RPBE//r2SCAN+rVV10 gives the ligand transfer F* + Ga(CH3)3 → CH3* + GaF(CH3)2, which hands CH3 to a top Hf atom (originally bonded to 6 F) on HfF4 in the amorphous phase (in-plane supercell area: 1.39 nm2) (remark: r2SCAN+rVV10 missed its lab check on barriers; a higher saddle may lie on the way; one site of one small amorphous model) an energy barrier from the adsorbed state of 0.03 eV, an E_TS relative to the separated reactants of 0.24 eV and a reverse barrier from the adsorbed products of 0.07 eV.